r2SCAN meta-GGA run on Ca2W3Si4 (P21/c) finished: mass density = 8.24 g/cm^3, cohesive energy (E_coh) = 5.50 eV per atom, total DOS at the Fermi energy = 0.234 per eV per atom
r2SCAN meta-GGA run on CuGaO (P-3) finished: magnetic moment = 0.0 μ_B/atom
derived from G0W0@HSE06 run on tellurium trioxide (Fd-3m) finished: band gap increase from HSE06 to G0W0 = 1.32 eV
r2SCAN meta-GGA run on yttrium borate (P21) finished: magnetic moment = 0.0 μ_B/atom
r2SCAN+rVV10 run on TcClF3 (P21) finished: largest local moment = 1.49 Bohr magnetons, μ0M = 0.00 T, energy of the lowest non-ferromagnetic order relative to the ferromagnetic state = -49 meV per magnetic atom
r2SCAN meta-GGA run on Ni3AuH (Pm-3m) finished: ΔHf = 0.1 eV per atom
r2SCAN+DMFT at 600 K with a fixed double counting, paramagnetic run on ScTiCo2 (Fm-3m), double counting: fixed, bands: r2scan, kelvin: 600 finished: paramagnetic DMFT band gap = 0.0 eV, largest PM-state long-lived site magnetic moment along one axis calculated with DMFT = 0.30 Bohr magnetons
r2SCAN+rVV10 run on iron(III) selenide (Pmmn) finished: ΔHf = -0.3 eV per atom